Computed values

Calculations on TiKOTe (Pmm2) (lattice parameters set to KTiOSe values) with LAK yield a magnetization M of 0.3 μ_B/atom. With MS2, we obtain for MnZrO3 (R-3) a magnetization M of 0.0 μ_B/atom. Calculations on TaVP2 (P4/mmm) with PBEsol (remark: not the ground state) yield a magnetization M of 0.2 μ_B/atom. Calculations on NiBaSe2 (R-3m) ((0001) biaxial strain, ε = -1%) with PBEsol yield a magnetization M of 0.0 μ_B/atom.